DFT results

| compound | space group | theory | result |
|---|---|---|---|
| Pb₄MgSe₅ | R3̄m | r2SCAN+rVV10 | hole mass (in the ab plane) 0.16 m_e; hole mass (along c) 0.21 m_e |
| AgTa₂Te₄ | Pm | r2SCAN+rVV10 | volume 25.7 Å³ per atom |
| ZrZn12 | I4/mmm | r²SCAN | plasma frequency 5.29 eV; rms Fermi velocity 7.69 ×10⁵ m/s; resistivity times mean free path 15.4 ×10⁻¹⁶ Ω m²; lowest plasma frequency 4.82 eV; highest plasma frequency 6.11 eV; resistivity times mean free path along best axis 11.4 ×10⁻¹⁶ Ω m² |
| MgRh₃B | Imm2 | r²SCAN | states at the Fermi level 0.76 per eV per atom |
| KCaPdF₆ | Imma | r²SCAN | formation energy -2.76 eV per atom |
| GdCoH6 | R-3m | r²SCAN | bulk modulus 84 GPa |
| SrCo₂(AsO₄)₂ | R3̄ | r2SCAN+U | mean electron effective mass 0.41 electron masses |
| BaCu3Ge2 | C2/m | r²SCAN | interband ε2 (3 eV) 10; interband ε2 (5 eV) 7.3 |
| La4Co3RuO12 | P-1 | r2SCAN+U | mean electron effective mass 4.10 electron masses |
| Cs₃Au₂I₇ | I4/mmm | r2SCAN+rVV10 | colour CIELAB (L*) 49; colour CIELAB (a*) 12; colour CIELAB (b*) 14; colour CIELAB (C*) 18 |
| Cu₆Zn₂Si | C2/m | r²SCAN | resistivity times mean free path along worst axis 11.2 ×10⁻¹⁶ Ω m² |
| BaCa₂MgRh | P4/mmm | r²SCAN | magnetisation 0.048 T; spin polarisation at Fermi level 8 % |